Compound	Case	Method	Remark	Result
the gas-phase reaction Al(CH3CH2CH2CH2)(CH3)2 → Al(CH3)2 + CH3CH2CH2CH2	-	ωB97M-V//PBE0-D3(BJ)	not checked against measurements	molar reaction enthalpy at 298 K 340.3 kJ mol⁻¹
gas-phase reaction AlBr2Cl → AlBrCl + Br	-	rev-vdW-DF2//PBE0-D3(BJ)	not checked against measurements	molar reaction enthalpy at 298 K 387.9 kJ mol⁻¹
gas-phase reaction PtMe2(cod) + NH3 → PtMe(NH2)(cod) + CH4	cod: 1,5-cyclooctadiene	CCSD(T)//PBE0-D3(BJ)	not checked against measurements	enthalpy change of the reaction at 298 K -16.8 kJ mol⁻¹
gas-phase reaction GeCl3(NMe2) → GeHCl3 + MeN=CH2	-	ωB97M-V//PBE0-D3(BJ)	not checked against measurements	enthalpy change of the reaction at 298 K 117.6 kJ mol⁻¹; G(products) − G(reactants) at 298 K and 1 bar 69 kJ mol⁻¹; G(products) − G(reactants) at 500 K and 1 bar 34 kJ mol⁻¹; G(products) − G(reactants) at 700 K and 1 bar -1 kJ mol⁻¹
gas-phase abstraction Co(tmeda)Cl2 + CH3 → Co(tmeda)Cl + CH3Cl	tmeda: tetramethylethylenediamine	PW6B95-D3(BJ)//ωB97X-D3(BJ)	the same calculation in ωB97M-V missed its lab check on transition metals' reaction enthalpies	ΔH of reaction at 298 K 56.9 kJ mol⁻¹
gas-phase reaction SiI3N(C(CH3)(NCH3))(CH3) → SiIN(C(CH3)(NCH3))(CH3) + I2	-	RPBE//PBE0-D3(BJ)	not checked against measurements	molar reaction enthalpy at 298 K 177.2 kJ mol⁻¹
gas-phase reaction HfCl4 + HOSiH2OSiH2OH → Hf(OSiH2OSiH2OH)Cl3 + HCl	second reactant: a molecular model of a pair of neighbouring silanols; surface modeled: silica	r²SCAN-D4//ωB97X-D3(BJ)	not checked against measurements; the new group bends back onto the metal, which a surface may not allow	ΔH of reaction at 298 K -50.0 kJ mol⁻¹
gas-phase reaction Ru(dmbd)(CO)2 + SiH3NHSiH3 → RuH(N(SiH3)2)(dmbd)(CO)2	second reactant: a molecular model of an imide bridge; surface modeled: silicon nitride; dmbd: 2,3-dimethylbutadiene	PBE0-D3(BJ)//ωB97X-D3(BJ)	not checked against measurements; the new group bends back onto the metal, which a surface may not allow	ΔH of reaction at 298 K -3.3 kJ mol⁻¹
vapor-phase ligand metathesis of NbI5 with SiH2Cl2 giving NbClI4 and SiH2ClI	-	ωB97M-V//ωB97X-D3(BJ)	not checked against measurements	ΔH of reaction at 298 K 4.8 kJ mol⁻¹; ΔG_r at 1 bar and 100 °C -1.1 kJ mol⁻¹; ΔG_r at 1 bar and 200 °C -3.0 kJ mol⁻¹; ΔG_r at 1 bar and 300 °C -5.1 kJ mol⁻¹; ΔG_r at 1 bar and 400 °C -7.3 kJ mol⁻¹
protolytic elimination of HCl from WO2Cl2 + N2H4 to form WO2(NH2NH)Cl in the gas phase	-	PBE0-D3(BJ)//ωB97X-D3(BJ)	the same calculation in ωB97M-V missed its lab check on transition metals' reaction enthalpies	ΔH of reaction at 298 K 8.9 kJ mol⁻¹
gas-phase formation of SiH3SiHCl2 and SiH3Cl from SiHCl3 and Si2H6 by silylation	-	CCSD(T)//ωB97X-D3(BJ)	not checked against measurements	ΔH of reaction at 298 K 8.3 kJ mol⁻¹
the gas-phase reaction Si(CH3)3(N(CH3)2) + Si(OH)(NH2)3 → Si(CH3)3(OSi(NH2)3) + HN(CH3)2	second reactant: a molecular model of a silanol on nitride; surface modeled: silicon nitride	PBE0-D3(BJ)//ωB97X-D3(BJ)	not checked against measurements	ΔH of reaction at 298 K -67.5 kJ mol⁻¹
gas-phase reaction ZrF4 → ZrF3 + F	-	ωB97M(2)//PBE0-D3(BJ)	not checked against measurements	molar reaction enthalpy at 298 K 648.7 kJ mol⁻¹
the gas-phase reaction Cu(hfac)2 → Cu(hfac) + hfac	hfac: hexafluoroacetylacetonate	optB88-vdW//PBE0-D3(BJ)	not checked against measurements	molar reaction enthalpy at 298 K 306.7 kJ mol⁻¹
gas-phase reaction WCl4 + NH3 → WCl3(NH2) + HCl	-	ωB97M(2)//PBE0-D3(BJ)	not checked against measurements	enthalpy change of the reaction at 298 K 39.8 kJ mol⁻¹
gas-phase reaction AlCl2(NiPr2) → AlCl2(NHiPr) + propene	-	ωB97M-V//PBE0-D3(BJ)	not checked against measurements	enthalpy change of the reaction at 298 K 61.3 kJ mol⁻¹; G(products) − G(reactants) at 298 K and 1 bar 4 kJ mol⁻¹; G(products) − G(reactants) at 500 K and 1 bar -36 kJ mol⁻¹; G(products) − G(reactants) at 700 K and 1 bar -75 kJ mol⁻¹
gas-phase silylation Mo(CH2CHCH2)Cp(CO)2 + Si2H6 → Mo(SiH3)Cp(CO)2 + SiH3CH2CHCH2	-	r²SCAN-D4//ωB97X-D3(BJ)	not checked against measurements	ΔH of reaction at 298 K 52.4 kJ mol⁻¹
gas-phase reaction YF3 + H2O → YF2(OH) + HF	-	PBE0-D3(BJ)	not checked against measurements	enthalpy change of the reaction at 298 K 54.4 kJ mol⁻¹; reaction entropy change at 298 K, 1 bar 4 J/(mol K)
the gas-phase reaction IrHCl2 → IrCl + HCl	-	PBE0-D3(BJ)	not checked against measurements; spin-orbit coupling is treated only roughly	enthalpy change of the reaction at 298 K 247.4 kJ mol⁻¹; reaction entropy change at 298 K, 1 bar 123 J/(mol K)
gas-phase reaction Si(nPr)Cl3 + NH3 → Si(nPr)Cl2(NH2) + HCl	-	CCSD(T)//PBE0-D3(BJ)	-	enthalpy change of the reaction at 298 K 25.7 kJ mol⁻¹
vapor-phase ligand metathesis of Zn(C2H5)2 with BH3 giving ZnH(C2H5) and BH2CH2CH3	-	r²SCAN-D4//ωB97X-D3(BJ)	not checked against measurements	ΔH of reaction at 298 K -42.8 kJ mol⁻¹
gas-phase reaction Al(CH3)BrCl → AlBrCl + CH3	-	r²SCAN-D4//PBE0-D3(BJ)	not checked against measurements	molar reaction enthalpy at 298 K 319.4 kJ mol⁻¹
protolytic elimination of HCl from WCl5 + HCOOH to form W(HCOO)Cl4 in the gas phase	-	r²SCAN-D4//ωB97X-D3(BJ)	the same calculation in ωB97M-V missed its lab check on transition metals' reaction enthalpies; strong spin-orbit coupling is left out	ΔH of reaction at 298 K -26.6 kJ mol⁻¹
the gas-phase reaction Mo(OMe)5 → MoH(OMe)4 + HCHO	-	PBE0-D3(BJ)	not checked against measurements	enthalpy change of the reaction at 298 K 203.0 kJ mol⁻¹; reaction entropy change at 298 K, 1 bar 166 J/(mol K)